DFT results

[transition-state theory on rev-vdW-DF2//r2SCAN+rVV10] amorphous Al2O3 with 7.2 OH/nm², reaction [C6H13S]* + Mo(CO)6 → [C6H13S]Mo(CO)5* + CO at a full inhibitor layer of hexanethiol (bound by HexSH + OH* → C6H13S* + H2O; 4.5 per nm²), less one molecule per cell,, supercell area 1.11 nm², p_gas = 10 Pa (remark: not checked against measurements; one patch of a glass that a learned potential made; the slab has a lower form; with estimated vibrations): log10 of the net rate per site in s⁻¹, ignoring competing reactions (150 °C) = -26.4, log10 of the net rate per site in s⁻¹, ignoring competing reactions (250 °C) = -21.4, log10 of the net rate per site in s⁻¹, ignoring competing reactions (350 °C) = -18.0
[TASK on r2SCAN geometries] heavily thallium-doped β-Ga2O3 (C2/m) with dopants occupying 4.17% of the gallium sites (1.6×10²¹ atoms/cm³), periodic supercell, dopant charge state q = 0, site next to 6 O, undoped r2SCAN cell parameters, site point group m, SOC not included (remark: not checked against measurements): number of free carriers per dopant in the host's bands = 0.00